DFT results

OH-terminated amorphous SiO<sub>2</sub> (4.1 OH/nm²), reaction O-H* + O-WF5* → (O)2WF4* + HF (later ligand exchange; following O-H* + WF6 → O-WF5* + HF; the grafted W is bonded to one O of the surface), cell cross-section 1.45 nm² parallel to the surface | r²SCAN+rVV10 (remark: this method missed its lab check on barriers; one patch of a glass that a learned potential made) | activation barrier 0.90 eV | reverse barrier (from the adsorbed products) 0.53 eV
Ge-terminated Si(001)-(2×1), clean apart from the reaction site, with Ge as the top atomic layer, reaction GeH2* → GeH* + H* (decomposition of an adsorbed fragment; the group's H moves to a surface Ge atom that is two bonds from its site) bridging the two atoms of one dimer (Ge and Ge), cell cross-section 2.36 nm² parallel to the surface | RPBE//r²SCAN+rVV10 (remark: r2SCAN+rVV10 missed its lab check on barriers; a lower path may exist; a state with two lone dangling bonds may have a lower, spin-polarized form) | activation barrier 0.95 eV | reverse barrier 0.94 eV
Si(111) surface covered with adsorbed hydrogen, reaction Si2H6(g) + H* → SiH3* + SiH4(g) (exchange with a surface group; the molecule's Si atom gives one of its own H atoms to the leaving group, and takes the surface's) at a surface Si atom, cell cross-section 1.15 nm² parallel to the surface | HSE06-D3(BJ)//r²SCAN+rVV10 (remark: not checked against measurements; a higher saddle may lie on the way) | activation barrier (from the adsorbed state) 1.73 eV | transition-state energy (relative to the separated reactants) 1.38 eV | reverse barrier (from the adsorbed products) 1.99 eV | overall barrier (largest rise from any state to a later one, desorption included) 1.73 eV
fluorinated α-Al2O3(0001), with 15.3 bridging F per nm², etch step *AlF3 + HCl(g) → *AlF3-Cl + H (on 1 O) (HCl splitting its H-Cl bond), simulation cell with a 1.37 nm² cross-section parallel to the surface | RPBE//r²SCAN+rVV10 (remark: not checked against measurements; a lower path may exist; a surface atom is also pulled from its site) | activation barrier (from the adsorbed state) 5.00 eV | transition-state energy (relative to the separated reactants) 5.06 eV | overall barrier (largest rise from any state to a later one) 5.06 eV
TiN(111) with a full monolayer of O at the next-layer N lattice sites and 1/3 ML H bonded to O, reaction OH* + AcOH → OAc* + H2O (AcOH = acetic acid), cell footprint 0.93 nm² | optB88-vdW//r²SCAN+rVV10 (remark: r2SCAN+rVV10 missed its lab check on barriers; a lower path may exist; the saddle may be that of another motion) | activation barrier (from the adsorbed state) 2.54 eV | transition-state energy (relative to the separated reactants) 1.57 eV
β-Si<sub>3</sub>N<sub>4</sub>(0001) surface with 6.0 NH<sub>2</sub>/nm² and 6.0 NH/nm², reaction N-SiH2I* + NH2 → N-SiH2(NH2)* + I (ligand's substitution by a radical; following N-H* + SiH2I2 → N-SiH2I* + HI; the grafted Si is bonded to one NH of the surface), calculated in a cell of 1.50 square nanometers | r²SCAN+rVV10 (remark: not checked against measurements; no saddle was found) | activation barrier (from the start of the path) 0.00 eV | overall barrier (largest rise from any state to a later one, desorption included) 0.47 eV
hydroxylated monoclinic HfO2(-111), with 2.3 terminal OH and 2.3 bridging OH per nm², reaction O-H* + (O)2Hf(C5H5)(NMe2)* → (O)3Hf(C5H5)* + HNMe2 (later ligand exchange; following O-H* + HfCp(NMe2)3 → O-Hf(C5H5)(NMe2)2* + HNMe2 and then O-H* + O-Hf(C5H5)(NMe2)2* → (O)2Hf(C5H5)(NMe2)* + HNMe2; the grafted Hf is bonded to three O of the surface), 1.31 nm² cell | RPBE//r²SCAN+rVV10 (remark: r2SCAN+rVV10 missed its lab check on barriers) | activation barrier 1.42 eV | reverse barrier (from the adsorbed products) 1.63 eV | overall barrier (largest rise from any state to a later one, desorption included) 1.42 eV